SnGe₂SeTe₂ (space group P3̄m1), under biaxial strain of +1% in the (112̄0) plane / OFR2 / density of states within about 0.2 eV of the Fermi level 0.024 states/eV per atom
AlNiRu₂ (space group Fm3̄m), +1% (001) biaxial strain, out-of-plane dimension fixed / revTPSS / density of states within about 0.2 eV of the Fermi level 1.157 states/eV per atom / mean Fermi velocity 2.667 10⁵ m/s
AlCd₂LiTe₄ (space group I4̄2m) / r²SCAN / elastic constant C33 46.17 GPa / elastic constant C44 20.99 GPa / Poisson's ratio (Hill average) 0.318 / longitudinal speed of sound in a polycrystal 3.326 km/s / transverse speed of sound in a polycrystal 1.719 km/s / elastic Debye temperature 179.4 K
BP (space group P6₃/mmc), under biaxial strain of +1.5% in the (0001) plane / GFN1-xTB (tight binding) (remark: doubtful) / mean electron effective mass 0.28 m_e; vs measured: unstrained BP (zincblende, F-43m): electron mass 0.67 m_e (300 K)
La2Rh2PdGe3 (space group Amm2) / PBEsol / formation energy -0.96 eV/atom
VNb₂Si₂ (space group P4/mbm) / PET-OMat-S (machine-learned potential) / bulk modulus 188 GPa
MgHg₃STe₃ (space group R3m) / PBEsol / elastic constant C44 10.38 GPa / Poisson's ratio (Hill average) 0.368 / longitudinal speed of sound in a polycrystal 2.949 km/s / transverse speed of sound in a polycrystal 1.347 km/s / elastic Debye temperature 142.4 K
Nb₂CaKO₆ (space group Cmmm), applied [010]–[001] shear of +3% / SevenNet-0 (machine-learned potential) / energy relative to the unstrained cell 2.174 meV/atom / shear stress 1.778 GPa
Na₃Ba₂Se₂Te₂ (space group I4/mmm) / r²SCAN / volume 32.8 Å³/atom
GaNiRhLi (space group F4̄3m) / r²SCAN (remark: without LO-TO splitting) / highest zone-center phonon frequency 467 cm-1
CdTe (space group Pm-3m) / OFR2 / density of states within about 0.2 eV of the Fermi level 0.771 states/eV per atom / mean Fermi velocity 7.097 10⁵ m/s
La₄SiSbSe₂ (space group Imma) / PBEsol / density of states within about 0.4 eV of the Fermi level 0.399 states/eV per atom
Cu₈Mo (space group I4/mmm) / MS-PBEl (remark: doubtful: it includes the strain energy of another functional's geometry) / formation energy 0.17 eV/atom
Pd₆TiSc (space group P4/mmm), under biaxial strain of -1% in the (001) plane / TPSS (remark: doubtful) / density of states within about 0.2 eV of the Fermi level 0.502 states/eV per atom
W₃Ni (space group Fm3̄m) / HSE03 / theoretical band gap 0.00 eV
KMn4As3 (space group P4/mmm) / optPBE-vdW (remark: doubtful: it relaxed to a cell whose proportions differ from the given one's by over 8%) / volume 18.9 Å³/atom
Hf₂O (space group P3̄m1) / vdW-DF-cx / bulk modulus 189 GPa
MgCd₃Se₄ (space group R3m) / PBEsol / elastic constant C13 35.69 GPa / elastic constant C33 79.28 GPa / elastic constant C44 13.22 GPa / Poisson's ratio (Hill average) 0.363 / longitudinal speed of sound in a polycrystal 3.736 km/s / transverse speed of sound in a polycrystal 1.732 km/s
PbZrO3 (space group Pbam), +2% biaxial strain in the (001) plane / r²SCAN / hole mass (harmonic mean over directions) 0.721 m_e / energy relative to the unstrained cell 7.779 meV/atom / mean in-plane stress, positive in tension 4.034 GPa
Li₃Mg (space group Pm3̄m), in the MgGa₃ lattice / LDA (remark: without LO-TO splitting) / highest zone-center phonon frequency 418 cm-1
Al₄Ga₃InN₈ (space group P3m1), +2.25% uniaxial deformation along [0001], cell otherwise fixed / GLLB-SC / theoretical band gap 2.35 eV
BaPbMnO4 (space group I4mm) / HSE06 / net magnetic moment 0.00 μB/atom
Gd2CN2O2 (space group P-3m1), on the lattice of Nd2CN2O2 / HSE06 / theoretical band gap 4.90 eV
Mo₄TaTi (space group F4̄3m) / rev-vdW-DF2 (remark: doubtful: it includes the strain energy of another functional's geometry) / formation energy 0.02 eV/atom